Simulation summary

r²SCAN with HSE06 band edges run on tetragonal CuHg₂AlS₄ [I4̄, tetragonal], hydrogen interstitial (Hᵢ), optimal growth conditions for forming the defect finished: formation energy with Fermi level in mid gap = 1.04 eV
r²SCAN with HSE06 band edges run on Sc2(CN2)3 [R-3c], Mg on Sc's site, in equilibrium with the phases into which the crystal would decompose (remark: further charges may be stable) finished: formation energy with Fermi level in mid gap = 0.85 eV
r²SCAN+rVV10 with HSE06 band edges run on Sr2CaP2 [Ibam], interstitial Ca, in the growth that favours it most (remark: further charges may be stable) finished: formation energy with Fermi level in mid gap = 1.33 eV
r²SCAN with HSE06 band edges run on monoclinic Cs₂Pd(N₃)₄ (cesium tetraazidopalladate(II)) [P2₁/c, monoclinic], nitrogen-site vacancy (V_N), 4e (0.16, 0.68, 0.63), μ_i from equilibrium with the host's decomposition phases (remark: Its formation energy is below zero at every Fermi level, so either the crystal takes up this defect in bulk, or a competing phase that would limit it isn't listed) finished: formation energy with Fermi level in mid gap = -1.05 eV